Calculations on Pb substituting for Sn (next to 8 In and 4 Sn) in In4Sn5 (I4/mmm) (1 in 15) with HSE06 (remark: doubtful) yield a density of states within about 0.4 eV of the Fermi level of 0.412 states/eV per atom.

With vdW-DF-cx, we obtain for hexagonal lanthanum gold silicide LaAuSi (No. 187) a density of states within about 0.4 eV of the Fermi level of 0.689 states/eV per atom.

Calculations on hexagonal Sr-Rh-Zn compound SrRh₃Zn₂ (No. 191) with HSE06 yield a density of states within about 0.4 eV of the Fermi level of 0.516 states/eV per atom, a shear modulus (Hill average) of 52.86 GPa, a Young's modulus (Hill average) of 138.3 GPa, an elastic constant C11 of 173.9 GPa, an elastic constant C12 of 86.09 GPa and an elastic constant C13 of 85.35 GPa.

With rev-vdW-DF2, we obtain for Mg substituting for Li in Li2CaZrAs4 (P4mm) (25% Mg) a density of states within about 0.4 eV of the Fermi level of 0.255 states/eV per atom.

Calculations on V2FeGa (Ama2) with LDA yield a density of states within about 0.4 eV of the Fermi level of 0.779 states/eV per atom.

Calculations on a neutral S vacancy (site 2 of 8) in WTiMo2S8 (P3m1) (36-atom cell) with r2SCAN+D3(BJ) yield a density of states within about 0.4 eV of the Fermi level of 0.181 states/eV per atom.

With HSE06, we obtain for a neutral Sn vacancy (site 2 of 4) in Sn5Ge7 (P2) (24-atom cell) a density of states within about 0.4 eV of the Fermi level of 0.206 states/eV per atom.

With HISS, we obtain for orthorhombic Pt-Ag-Cu-Al compound Pt₃AgCu₂Al₂ (No. 47) a density of states within about 0.4 eV of the Fermi level of 0.177 states/eV per atom.

With PBEsol, we obtain for an In-for-Pb substitution in hexagonal Hf-Cu-Pb compound Hf₅CuPb₃ (No. 193) (1 in 12) a density of states within about 0.4 eV of the Fermi level of 0.732 states/eV per atom.

With vdW-DF3-opt2, we obtain for Mg12In3Bi (P4/mmm) (remark: doubtful) a density of states within about 0.4 eV of the Fermi level of 0.387 states/eV per atom.

With HSE03, we obtain for a Hf-for-Zr substitution (15-fold site) in orthorhombic zirconium iridium nitride Zr₃IrN (No. 63) (1 in 18) a density of states within about 0.4 eV of the Fermi level of 0.420 states/eV per atom.

Calculations on a neutral Zn monovacancy (next to 10 Ag) in triclinic La-Ag-Zn compound LaAg₉Zn₃ (No. 2) (26-atom cell) with r²SCAN yield a density of states within about 0.4 eV of the Fermi level of 0.371 states/eV per atom.

With HSE06, we obtain for Sr2Cu4AlGe3 (P-4m2) a density of states within about 0.4 eV of the Fermi level of 0.354 states/eV per atom.

With r²SCAN, we obtain for As substituting for Sb in Mg2Pt5Sb (Pbam) (1 in 4) a density of states within about 0.4 eV of the Fermi level of 0.342 states/eV per atom.

With TM, we obtain for tetragonal platinum selenide Pt₃Se₄ (No. 141) a density of states within about 0.4 eV of the Fermi level of 0.341 states/eV per atom.

With PBEsol, we obtain for an Ag-for-Pd substitution (next to 2 Co and 10 Pd) in cubic Co-Pd compound CoPd₇ (No. 225) (1 in 28) a density of states within about 0.4 eV of the Fermi level of 1.432 states/eV per atom, a spin polarisation near the Fermi level of -40.96 %, a net spin moment of the cell of 18.13 μB and a largest spin moment on one atom of 2.197 μB.

Calculations on a neutral Au-on-In antisite defect (13-fold site) in trigonal Ni-Au-Ag-In compound Ni₆AuAg₃In₂ (No. 156) (36-atom cell) with PBEsol yield a density of states within about 0.4 eV of the Fermi level of 1.083 states/eV per atom.

Calculations on a neutral Pt monovacancy (12-fold site) in monoclinic lanthanum platinum boride LaPt₃B (No. 6) (30-atom cell) with PBEsol yield a density of states within about 0.4 eV of the Fermi level of 0.248 states/eV per atom.

With PBEsol, we obtain for a Zn-for-Fe substitution in tetragonal Fe-Pt-Ni compound Fe₂PtNi (No. 139) (1 in 16) a density of states within about 0.4 eV of the Fermi level of 0.793 states/eV per atom, a spin polarisation near the Fermi level of -26.33 % and a largest spin moment on one atom of 2.764 μB.

With r²SCAN, we obtain for a Fe-for-Ni substitution (site 3 of 5) in tetragonal Ta-Mn-Ni compound TaMn₃Ni₁₂ (No. 123) (4.17% Fe) a density of states within about 0.4 eV of the Fermi level of 0.563 states/eV per atom, a spin polarisation near the Fermi level of -21.60 %, a net spin moment of the cell of 34.34 μB and a largest spin moment on one atom of 3.688 μB.

Calculations on a neutral H interstitial in tetragonal Ge1 Si3 Sr2 Zn4 (No. 115) (30-atom cell) with r²SCAN yield a density of states within about 0.4 eV of the Fermi level of 0.175 states/eV per atom.

With PBEsol, we obtain for PdAgF4 (P21/c) a density of states within about 0.4 eV of the Fermi level of 0.421 states/eV per atom.

Calculations on Ta substituting for Sc (next to 3 C) in Sc8C3O (R-3m) (1 in 16) with PBEsol yield a density of states within about 0.4 eV of the Fermi level of 0.684 states/eV per atom.

With r²SCAN, we obtain for an O-for-B substitution in cubic B1 C3 Hf4 (No. 221) (1 in 4) a density of states within about 0.4 eV of the Fermi level of 0.176 states/eV per atom.